Calculated properties

Formula, Space group, Case, Functional, Remark, Result, measured
ordered BeSn0.5Ge0.5P2, I-4, "(100) surface plane, t_film = 10.5 Å", HSE06, "doubtful: the cells may differ in a second way, such as a distortion that only some of them made, so their differences needn't come from the stated change", calculated smallest direct gap 1.505 eV, -
In4Al2P2SbAs3, Pm, -, PBEsol, -, energy of mixing from In2AlPAs2 and In2AlPSb2 in the Pm structure 11.17 meV/atom, -
InSr2, P31m, "neutral native In interstitial (In_{i}), supercell of 27 atoms", r2SCAN, -, density of states within about 0.4 eV of the Fermi level 0.673 states/eV per atom, -
CsGaBr4, Pnma, "(001) surface, 10.0 Å film", HSE06, -, electron affinity 3.03 eV, -
zirconium oxide, Pbcn, -, r2SCAN, -, bulk modulus 143 GPa, ZrO2 (phase not stated): bulk modulus 212 GPa
Cr2O6Re, P42/mnm, "(101) surface plane, t_film = 8.0 Å", r²SCAN+rVV10, -, net moment 0.78 μB per atom, -
AlSi2Ta5, Fmmm, "Sn substituting for Al (SnAl), substitution level 1/4", PBEsol, -, density of states within about 0.4 eV of the Fermi level 0.301 states/eV per atom, -
PbSnTe2, -, "(11-20) film, about 9 Å thick ({110} on the underlying cubic axes), with S for the outermost Te", N12, -, ionization potential 4.15 eV, -